{"compound": "H interstitial defect in a low-density amorphous InGaZnO4 network (5.24 g cm⁻³)", "system": "168-atom sample no. 8, Fermi level at the conduction band minimum, against ½H2", "method": "HSE06 (relaxed in HSE06)", "remark": "a learned potential made the glass; the activation energy is too high, to judge by measurements", "E_f + Em (lowest formation energy, long-range migration barrier), q = +1 [eV]": 0.57}
{"compound": "an O vacancy in amorphous In-Ga-Zn oxide (In:Ga:Zn = 1:2:1)", "system": "171-atom sample no. 6, Fermi level at the conduction band minimum, against ½O2", "method": "HSE06 (relaxed in HSE06)", "remark": "a learned potential made the glass; not checked against measurements", "E_f + Em (lowest formation energy, long-range migration barrier), q = +2 [eV]": 3.80}
{"compound": "V_O in amorphous In-Ga-O (In:Ga = 1:1 at. ratio)", "system": "180-atom sample no. 1, Fermi level at the conduction band minimum, against ½O2", "method": "HISS", "remark": "a learned potential made the glass; not checked against measurements; the highest saddle's energy is only estimated", "E_f + Em (lowest formation energy, long-range migration barrier), q = +2 [eV]": 4.05}